{"formula": "cubic HfN", "sg": "Fm-3m", "case": "V dissolved, rich limits set by the pure elements or spontaneous vacancies, ignoring other compounds", "xc": "PBEsol on r2SCAN geometries", "remark": "the same calculation in r2SCAN missed its lab check", "activation energy for Hf-vacancy-mediated diffusion at equilibrium under Hf-rich conditions, referenced to the most stable site [eV]": 5.62, "Q (V_Hf mechanism, equilibrium, N-rich, from the most stable site) [eV]": 3.72}
{"formula": "HfB2", "sg": "P6/mmm", "case": "dissolved Li, rich limits set by the pure elements or spontaneous vacancies, ignoring other compounds", "xc": "RPBE on r2SCAN geometries", "remark": "the same calculation in r2SCAN missed its lab check; may not be converged with the cell's size; this route is in doubt", "activation energy for Hf-vacancy-mediated diffusion at equilibrium under Hf-rich conditions, referenced to the most stable site [eV]": 9.55, "Q (V_Hf mechanism, equilibrium, B-rich, from the most stable site) [eV]": 6.61}
{"formula": "cubic HfC", "sg": "Fm-3m", "case": "Na dissolved, rich limits set by the pure elements or spontaneous vacancies, ignoring other compounds", "xc": "PBEsol on r2SCAN geometries", "remark": "the same calculation in r2SCAN missed its lab check; this route is in doubt", "activation energy for Hf-vacancy-mediated diffusion at equilibrium under Hf-rich conditions, referenced to the most stable site [eV]": 10.94, "Q (V_Hf mechanism, equilibrium, C-rich, from the most stable site) [eV]": 9.72}